Calculated properties

Compound	Case	Functional	Remark	Result
H/Si(111) at 1 ML coverage (one H atop each surface Si)	band of the N-C stretch of CH2 bonded to C and N (mixed with the N-C stretch of CH3 bonded to N; skeletal bend at Hf bonded to three N and Si; 3 modes per cell) at the reacting site after the step Si-H* + Hf(NEtMe)4 → Si-Hf(NEtMe)3* + HNEtMe, 1.2 nm² cell	rev-vdW-DF2	the product may have lower forms	harmonic wavenumber (intensity-weighted mean) 1146 cm-1
hydroxylated α-cristobalite SiO2(101) (single silanols, 4.9 OH/nm²)	band of the C-C stretch of CH bonded to two C and Hf (mixed with the rock of CH3 bonded to N; skeletal bend at Hf bonded to five C, two N and O; the lower in wavenumber of 2 such; one mode per cell) at the reacting site before the step O-Hf(C5H5)(NMe2)2* → O-HfH(C5H5)(NMe2)* + MeN=CH2 (earlier: HfCp(NMe2)3 binds at O-H and loses NMe2 as HNMe2), 1.6 nm² cell	rev-vdW-DF2	such values missed their lab check in r2SCAN+rVV10	harmonic wavenumber 1124 cm-1